DFT results

| formula | symmetry | method | electron effective mass [electron masses] |
|---|---|---|---|
| InGaVF6 | P312 | r2SCAN+U | 0.85 |
| KLiCuBr4 | P-1 | r2SCAN+rVV10 | 12.00 |